{"compound": "AlNi", "space_group": "Pm3̄m, #221", "system": "under a constant hydrostatic pressure of 8 GPa, in tension along [100], other stresses relaxed, stress and strain counted from the hydrostatic state", "method": "DFT (r2SCAN)", "length of the most stretched Ni–Ni bond at 27.5% tensile strain [Å]": 3.597, "length of the most stretched Ni–Ni bond at 30% tensile strain [Å]": 3.668, "length of the most stretched Ni–Ni bond at 32.5% tensile strain [Å]": 3.738, "length of the most stretched Ni–Ni bond at 35% tensile strain [Å]": 3.809, "length of the most stretched Ni–Ni bond at 37.5% tensile strain [Å]": 3.880}
{"compound": "NiSi", "space_group": "Pnma, #62", "system": "MnP-type structure, axes b < a < c, in shear on (001) along [010], other stresses relaxed", "method": "DFT (r2SCAN)", "bond length d of the most stretched Ni–Ni pair at a shear strain of 0% [Å]": 2.686, "bond length d of the most stretched Ni–Ni pair at a shear strain of 1.4% [Å]": 2.709, "bond length d of the most stretched Ni–Ni pair at a shear strain of 3.5% [Å]": 2.748, "bond length d of the most stretched Ni–Ni pair at a shear strain of 7% [Å]": 2.843, "bond length d of the most stretched Ni–Ni pair at a shear strain of 8.8% [Å]": 2.903, "bond length d of the most stretched Ni–Ni pair at a shear strain of 9.9% [Å]": 2.956}